Formula  Space group  Case  Functional  Electronic DOS in a window of about ±0.4 eV centered on the Fermi energy [states/eV per atom]
Ni4BC  P-6m2, hexagonal  1/1 superlattice  DFT-PBEsol  0.514